Calculated properties

m-HfO2, Sc_Hf, total spin moment of 1 μB in the 0 charge state and 0 μB in the -1 charge state
functional: HSE06 + one-dimensional multiphonon theory
remark: the same atoms are lower as another defect; the host also self-traps holes; from an extrapolated curve; near or past the s-wave limit, so it only shows fast capture; such values missed their lab check badly, and real capture can be far faster
direct multiphonon capture cross-section at 300 K (hole capture at charge -1): 3.2e-13 cm²
direct multiphonon capture cross-section at 150 K (hole capture at charge -1): 4e-13 cm²
direct multiphonon capture cross-section at 450 K (hole capture at charge -1): 2.8e-13 cm²
direct multiphonon capture coefficient at 300 K (hole capture at charge -1): 2.1e-06 cm³/s
activation energy of the capture cross-section near 300 K (hole capture at charge -1): -0.01 eV

β-Si3N4, Nb_Si, total spin moment of 1 μB in the 0 charge state and 2 μB in the -1 charge state
functional: HISS + one-dimensional multiphonon theory with HSE06 coupling
remark: from an extrapolated curve; other routes probably dominate; such values missed their lab check badly, and real capture can be far faster
direct multiphonon capture cross-section at 300 K (electron capture at charge 0): 3.9e-23 cm²

wurtzite GaN, F_N, total spin moment of 1 μB in the +1 charge state and 0 μB in the 0 charge state
functional: HSE06 + one-dimensional multiphonon theory
remark: one charge is never the lowest (negative U); such values missed their lab check badly, and real capture can be far faster
direct multiphonon capture cross-section at 300 K (hole capture at charge 0): 6e-20 cm²
direct multiphonon capture cross-section at 150 K (hole capture at charge 0): 4.9e-21 cm²
direct multiphonon capture cross-section at 450 K (hole capture at charge 0): 4.3e-19 cm²
direct multiphonon capture coefficient at 300 K (hole capture at charge 0): 6e-13 cm³/s
activation energy of the capture cross-section near 300 K (hole capture at charge 0): 0.12 eV

4H-SiC in P6_3mc, Co_Si, h configuration on the Si sublattice, M(q = +1) = 0 μ_B, M(q = 0) = 1 μ_B
functional: r2SCAN + one-dimensional multiphonon theory with HSE06 coupling
remark: other routes probably dominate; such values missed their lab check badly, and real capture can be far faster
direct multiphonon capture cross-section at 300 K (hole capture at charge 0): 4.7e-20 cm²

diamond cubic Si in Fd-3m, Ag_Si–H_i pair, total spin moment of 1 μB in the +1 charge state and 2 μB in the 0 charge state
functional: r2SCAN + one-dimensional multiphonon theory with HSE06 coupling
remark: the spin is unsure; the carrier changes its orbital on the way; from an extrapolated curve; such values missed their lab check badly, and real capture can be far faster
direct multiphonon capture cross-section at 300 K (hole capture at charge 0): 2.6e-14 cm²

low quartz (SiO2), As_Si, total spin moment of 1 μB in the 0 charge state and 0 μB in the -1 charge state
functional: r2SCAN + one-dimensional multiphonon theory with HSE06 coupling
remark: one charge is never the lowest (negative U); other routes probably dominate; such values missed their lab check badly, and real capture can be far faster
direct multiphonon capture cross-section at 300 K (hole capture at charge -1): 1.3e-19 cm²